DFT results

crystal & case & functional & remark & BE(Ta 4f7/2) relative to the Fermi edge with single-line experimental calibration [eV] \\
\hline
uncovered, distorted (100) face of TaN in its cubic phase & surface Ta atom (bonded to 5 N, and to In of the adsorbate; 0.7 Å below the adsorbate-free surface's top heavy atom) beside reacted InCl3 (split into Cl2In (on Ta) and Cl (on Ta)), coverage 0.65 per nm² & PBEsol ΔSCF on r²SCAN+rVV10 geometries & its lab check passed, but had no case like this; the thin slab distorts; the surface is metastable, as it has a lower form; the slab is probably too thin, so it may be 0.4 eV off; its calibration, in a metal, may not carry over; other products may be lower & 23.65 \\